Computed values

tungsten oxide WO3 (Pm-3m), -0.5% biaxial strain in the (001) plane
functional: PBEsol
remark: without LO-TO splitting
top zone-centre optical mode: 582 cm-1

AgCu2Sb (P3m1)
functional: LDA
computed band gap: 0.0 eV

CdCoVO4 (Pmmn)
functional: r2SCAN
largest atomic spin magnetic moment: 2.600 Bohr magnetons

SnGeTe4, isolated sheet
functional: PBE
workfunction: 4.9 eV